Computed values

amorphous Ga-Zn oxide (Ga:Zn = 2:1), Zn atom (bonded to 6 O; 3.92 Å from the defect) at an O vacancy with one H 2.5 Å away (charge -1; as H on metal; the missing O was bonded to 2 Ga and 2 Zn; the metals nearest to the vacant site are Zn at 1.6 Å, Ga at 2.1 Å, Ga at 2.2 Å, Zn at 2.4 Å and Ga at 3.6 Å)
functional: DFT (r2SCAN)
remark: not checked against measurements; a learned potential made the glass; metals trap two of the electrons; without the cell's charged background, about 0.2 eV higher per unit of positive charge; with the core hole its sign may differ
Zn 1s binding energy shift without final-state effects, relative to the Zn average in the defect-free film: -0.36 eV
Zn 1s binding energy shift in the initial-state approximation, relative to the same atom without the defect: -0.01 eV

amorphous ternary oxide containing indium and zinc in a mole ratio of 1 to 1, Zn atom (bonded to 4 O; 2.89 Å from the defect) at an O vacancy (charge 0; the missing O was bonded to 1 In and 3 Zn; nearest metals In at 1.5 Å, Zn at 1.9 Å, Zn at 2.2 Å, Zn at 2.9 Å and Zn at 3.3 Å)
functional: DFT (r2SCAN)
remark: not checked against measurements; a learned potential made the glass; with the core hole its sign may differ
Zn 1s binding energy shift without final-state effects, relative to the Zn average in the defect-free film: 0.51 eV
Zn 1s binding energy shift in the initial-state approximation, relative to the same atom without the defect: 0.36 eV

amorphous ternary oxide containing gallium and zinc in a mole ratio of 5 to 1, Zn atom (bonded to 4 O; 3.88 Å from the defect) at an O vacancy holding one H (charge +1; as H on metal; the missing O was bonded to 3 Ga; nearest metals Ga at 1.6 Å, Ga at 1.9 Å, Ga at 2.3 Å, Ga at 3.2 Å and Ga at 3.6 Å)
functional: DFT (r2SCAN)
remark: not checked against measurements; a learned potential made the glass; includes a lasting rearrangement of the glass; without the cell's charged background, about 0.2 eV higher per unit of positive charge; with the core hole its sign may differ
Zn 1s binding energy shift without final-state effects, relative to the Zn average in the defect-free film: -0.28 eV
Zn 1s binding energy shift in the initial-state approximation, relative to the same atom without the defect: -0.66 eV

amorphous ternary oxide containing gallium and zinc in a mole ratio of 1 to 2, Zn atom (bonded to 3 O and 1 H; to 3 O without the defect; 1.79 Å from the defect) at interstitial H (charge -1; as H on metal; nearest metals Zn at 1.7 Å, Zn at 1.8 Å, Zn at 1.9 Å, Zn at 2.6 Å and Zn at 3.3 Å)
functional: DFT (r2SCAN)
remark: not checked against measurements; a learned potential made the glass; usually not the lowest form at this charge; without the cell's charged background, about 0.2 eV higher per unit of positive charge; with the core hole its sign may differ
Zn 1s binding energy shift without final-state effects, relative to the Zn average in the defect-free film: 0.28 eV
Zn 1s binding energy shift in the initial-state approximation, relative to the same atom without the defect: -0.14 eV